Calculated properties

1. amorphous In-Ga-Zn-O (In:Ga:Zn = 4:2:3), O atom (bonded to 1 In and 3 Zn at 2.00 to 2.11 Å), defect-free quenched configuration #4: r²SCAN with semicore states (remark: such values missed their lab check; a learned potential made the glass) quadrupole coupling C_Q of ¹⁷O -3.29 MHz
2. amorphous In-Ga-Zn oxide (In:Ga:Zn = 3:1:1), O atom (bonded to 3 In and 1 Zn at 2.00 to 2.20 Å), defect-free, quenched sample 3: HSE06 on r²SCAN geometries (remark: such values missed their lab check; a learned potential made the glass) quadrupole coupling C_Q of ¹⁷O 2.26 MHz
3. amorphous In-Ga-Zn-O (In:Ga:Zn = 1:3:2), O atom (bonded to 2 Ga and 1 Zn; 3.05 Å from the defect) at interstitial H (charge -1; as H on metal; nearest metals Zn at 1.7 Å, Zn at 1.7 Å, Ga at 2.8 Å, Ga at 3.0 Å and Ga at 3.4 Å): LAK on r²SCAN geometries (remark: such values missed their lab check; a learned potential made the glass; usually not the lowest form at this charge) quadrupole coupling C_Q of ¹⁷O -4.73 MHz
4. low-density a-InGaZnO4 (ρ = 5.24 g/cm³), O atom (bonded to 1 In and 2 Zn; 2.80 Å from the defect) at interstitial H (charge -1; as H on metal; nearest metals Zn at 1.8 Å, In at 1.9 Å, Zn at 2.7 Å, Ga at 2.7 Å and In at 2.8 Å): DFT-r2SCAN (remark: such values missed their lab check; a learned potential made the glass; usually not the lowest form at this charge; includes a lasting rearrangement of the glass) quadrupole coupling C_Q of ¹⁷O 4.55 MHz, field-gradient asymmetry η 0.21
5. amorphous In-Zn-O with In:Zn = 2:1, O atom (bonded to 2 In and 1 Zn; 3.46 Å from the defect) at interstitial H (charge -1; as a hydroxyl; nearest metals In at 2.3 Å, Zn at 2.3 Å, In at 2.4 Å, In at 2.5 Å and In at 2.9 Å): DFT-r2SCAN (remark: such values missed their lab check; a learned potential made the glass; it may ionize in a larger cell; metals trap two of the electrons, and in HSE06 such forms are almost never as stable as charge +1; includes a lasting rearrangement of the glass) quadrupole coupling C_Q of ¹⁷O 2.63 MHz, field-gradient asymmetry η 0.54
6. amorphous In-Ga-Zn-O (In:Ga:Zn = 1:1:2), O atom (bonded to 1 In, 1 Ga and 2 Zn; 3.69 Å from the defect) at interstitial H (charge +1; as a hydroxyl; nearest metals Ga at 2.3 Å, Zn at 2.4 Å, Zn at 2.5 Å, Zn at 2.6 Å and In at 3.1 Å): DFT-r2SCAN (remark: such values missed their lab check; a learned potential made the glass) quadrupole coupling C_Q of ¹⁷O 3.94 MHz, field-gradient asymmetry η 0.41
7. amorphous In-Ga-O with In:Ga = 3:1, O atom (bonded to 2 In and 1 Ga; 3.00 Å from the defect) at an O vacancy holding one H (charge -1; as H on metal; the missing O was bonded to 1 In and 2 Ga; nearest metals Ga at 1.8 Å, In at 2.0 Å, Ga at 2.7 Å, Ga at 3.0 Å and Ga at 3.5 Å): DFT-r2SCAN (remark: such values missed their lab check; a learned potential made the glass; it may ionize in a larger cell; metals trap two of the electrons, and in HSE06 such forms are almost never as stable as charge +1; the sign means little, as η is near 1) quadrupole coupling C_Q of ¹⁷O 3.08 MHz, field-gradient asymmetry η 0.91
8. amorphous In-Ga-Zn-O (In:Ga:Zn = 2:1:3), O atom (bonded to 1 In, 1 Ga and 1 Zn; 3.35 Å from the defect) at interstitial H (charge +1; as a hydroxyl; nearest metals Ga at 2.4 Å, In at 2.6 Å, In at 2.7 Å, In at 2.8 Å and In at 3.1 Å): DFT-r2SCAN (remark: such values missed their lab check; a learned potential made the glass) quadrupole coupling C_Q of ¹⁷O 5.05 MHz, field-gradient asymmetry η 0.82
9. amorphous In-Zn oxide (In:Zn = 1:1), O atom (bonded to 4 In; 3.81 Å from the defect) at an O vacancy holding one H (charge +1; as H on metal; the missing O was bonded to 3 In and 1 Zn; nearest metals Zn at 2.0 Å, In at 2.2 Å, In at 2.2 Å, In at 2.7 Å and Zn at 3.3 Å): HSE06 on r²SCAN geometries (remark: such values missed their lab check; a learned potential made the glass) quadrupole coupling C_Q of ¹⁷O -1.74 MHz
10. amorphous In-Zn oxide (In:Zn = 1:5), O atom (bonded to 2 In and 3 Zn; 3.31 Å from the defect) at an O vacancy (charge 0; the missing O was bonded to 1 In and 3 Zn; nearest metals Zn at 1.7 Å, Zn at 1.8 Å, Zn at 2.1 Å, In at 2.2 Å and Zn at 2.9 Å): LAK on r²SCAN geometries (remark: such values missed their lab check; a learned potential made the glass; it may ionize in a larger cell; the sign means little, as η is near 1) quadrupole coupling C_Q of ¹⁷O -2.68 MHz
11. amorphous In-Ga-Zn-O (In:Ga:Zn = 3:1:2), O atom (bonded to 4 In at 2.08 to 2.63 Å), defect-free quenched configuration #6: r²SCAN with semicore states (remark: such values missed their lab check; a learned potential made the glass) quadrupole coupling C_Q of ¹⁷O -2.62 MHz